Computed values

## reaction RuO(C2H5)F3* + H* → RuOF3* + C2H6* on the Ru(0001) surface
RPBE//rev-vdW-DF2 results
remark: this method puts whole depositions too far uphill
reaction energy relative to isolated adsorbed species, without coadsorbate interactions: -0.40 eV

## formation of HBr* and Al* from AlBr* and H* on Mo(110)
rev-vdW-DF2 results
remark: this method puts whole depositions too far uphill
reaction energy relative to isolated adsorbed species, without coadsorbate interactions: 2.01 eV